BaPdRhGe2 (space group F222), at 1 GPa; optPBE-vdW; near-Fermi-level density of states (DOS, window half-width ≈ 0.4 eV): 0.572 states/eV per atom
WBi2O6 (space group C2/m), -1.5% uniaxial strain along [010]; DFT-HSE06; calculated band gap: 3.09 eV
SnMgO2 (space group I4mm); r2SCAN+D3(BJ); elastic stiffness c33: 97.25 GPa; elastic stiffness c44: 16.40 GPa; Poisson's ratio (Hill): 0.339
BiTlSeTe (space group P-6m2); DFT-PBEsol; lowest zone-center optical phonon frequency (negative if imaginary): 26.94 1/cm
Fe3B (space group Pnma), +1.5% uniaxial strain along [001]; DFT-HSE06; near-Fermi-level density of states (DOS, window half-width ≈ 0.4 eV): 0.321 states/eV per atom; spin polarization near the Fermi level: -29.49 %; largest atomic spin magnetic moment: 3.071 Bohr magnetons
Ni4Pt2PdFe (space group P-4m2), at 12 GPa; DFT-PBEsol; relative volume change: -4.547 %
Ge2PbS3 (space group P-3m1); DFT-PBEsol; V/N: 21.1 Å^3/atom
Al4Nb (space group I4/m); DFT-PBEsol; lowest zone-center optical phonon frequency (negative if imaginary): 192.9 1/cm